First-principles data

compound, space group, functional, volume [Å³ per atom]
Pt3AgCu4, Pmm2, EAM (force field), 13.2
AuPd4, R-3m, PET-OMat-S (machine-learned potential), 15.8